Computed values

DFT (r2SCAN) predicts that ZrIrSn (P-62m, No. 189) has a density of 11.55 g/cm³, an energy above competing phases of 18 meV/atom, a cohesive energy of 6.17 eV/atom and a states at Fermi level of 0.15 per eV per atom. DFT (r2SCAN) gives TaV<sub>2</sub>O (Cmcm, No. 63) (ISPIN = 1) a theoretical band gap of 0.00 eV.